First-principles data

formula	symmetry	system	functional	result
AgSn2Te3	P4/mmm, #123	-	r²SCAN	density ρ 6.84 g/cm³; energy relative to competing phases 50 meV atom⁻¹; E_coh 2.87 eV per atom; density of states at the Fermi level 0.46 per eV per atom
ZrIr2Zn	P4/mmm, #123	(100) surface	r²SCAN	γ_surf 2.30 J/m²
TaW4C5	Amm2, #38	neutral C monovacancy, C-rich limit	r²SCAN	defect formation enthalpy ΔHf 1.58 eV
T′-praseodymium cuprate	I4/mmm, #139	-	r²SCAN	shear modulus μ 66 GPa; Young's modulus 173 GPa